Simulation summary

N-Nb2O5, (100) biaxial strain, ε = +3% / mTASK / hole mass (harmonic mean over directions) 8.162 m_e
tetragonal GaAl4As5 [I-4m2] / MACE-MPA-0 (machine-learned potential) / formation energy -0.5 eV/atom